* TlTa2S4 (space group P21/m): r2SCAN volumetric mass density 7.17 g/cm3, signed distance to the hull of all other phases (positive above) 102 meV per atom, crystal binding energy relative to isolated atoms 5.32 eV per atom, DOS at the Fermi level 0.19 per eV per atom
* lead pyrotantalate (space group Ima2): r2SCAN+rVV10 volumetric mass density 9.52 g/cm3, signed distance to the hull of all other phases (positive above) 25 meV per atom, crystal binding energy relative to isolated atoms 6.43 eV per atom
* Co1 Lu1 (space group Pm-3m): r2SCAN volumetric mass density 11.04 g/cm3, signed distance to the hull of all other phases (positive above) -50 meV per atom, crystal binding energy relative to isolated atoms 4.74 eV per atom, DOS at the Fermi level 0.31 per eV per atom
* Ni3BeSi2 (space group P212121): r2SCAN volumetric mass density 6.46 g/cm3, signed distance to the hull of all other phases (positive above) -17 meV per atom, crystal binding energy relative to isolated atoms 5.04 eV per atom, DOS at the Fermi level 0.33 per eV per atom
* S1 Tb2 Te2 (space group R-3m): HSE06+D3 volumetric mass density 7.04 g/cm3, signed distance to the hull of all other phases (positive above) 188 meV per atom
* Li3In7P8 (space group I-4m2): r2SCAN+rVV10 volumetric mass density 4.34 g/cm3, signed distance to the hull of all other phases (positive above) 53 meV per atom, crystal binding energy relative to isolated atoms 3.29 eV per atom
* cerium disilicide (space group I41/amd): r2SCAN volumetric mass density 5.34 g/cm3, signed distance to the hull of all other phases (positive above) -15 meV per atom, crystal binding energy relative to isolated atoms 5.11 eV per atom, DOS at the Fermi level 0.71 per eV per atom; vs observed: density = 5.31 g/cm³ (tetragonal, 298 K)
* Zr5In2C3H2 (space group P3m1): r2SCAN volumetric mass density 6.66 g/cm3, signed distance to the hull of all other phases (positive above) 13 meV per atom, crystal binding energy relative to isolated atoms 5.89 eV per atom, DOS at the Fermi level 0.25 per eV per atom
* Ge3 Hf1 Mg1 O9 (space group R-3): r2SCAN volumetric mass density 6.63 g/cm3, signed distance to the hull of all other phases (positive above) 24 meV per atom, crystal binding energy relative to isolated atoms 5.65 eV per atom
* Mg2 Ni9 O13 (space group Cm): r2SCAN volumetric mass density 5.97 g/cm3, signed distance to the hull of all other phases (positive above) 74 meV per atom, crystal binding energy relative to isolated atoms 4.81 eV per atom, DOS at the Fermi level 0.17 per eV per atom
* Ca1 Ga4 O7 (space group P21/m): r2SCAN volumetric mass density 4.91 g/cm3, crystal binding energy relative to isolated atoms 5.03 eV per atom
* La2 Sb2 Se3 Sn1 (space group P4/nmm): PBEsol volumetric mass density 6.75 g/cm3, signed distance to the hull of all other phases (positive above) 28 meV per atom, DOS at the Fermi level 0.16 per eV per atom
* TaCo (space group Pnma): r2SCAN volumetric mass density 14.01 g/cm3, signed distance to the hull of all other phases (positive above) 69 meV per atom, crystal binding energy relative to isolated atoms 6.48 eV per atom, DOS at the Fermi level 0.34 per eV per atom
* Ni4RuAlTe2 (space group I4/mmm): r2SCAN volumetric mass density 7.36 g/cm3, signed distance to the hull of all other phases (positive above) 89 meV per atom, crystal binding energy relative to isolated atoms 4.40 eV per atom, DOS at the Fermi level 0.44 per eV per atom
* aluminum monosulfide (space group P63/mmc): r2SCAN+D4 volumetric mass density 2.24 g/cm3, signed distance to the hull of all other phases (positive above) 40 meV per atom
* monoclinic MnSb2S4: r2SCAN+rVV10 volumetric mass density 4.31 g/cm3, signed distance to the hull of all other phases (positive above) 2 meV per atom, crystal binding energy relative to isolated atoms 3.59 eV per atom; vs observed: MnSb2S4 (Pnma): density = 4.512 g/cm³ (single crystal, 295 K, X-ray density, single-crystal X-ray diffraction)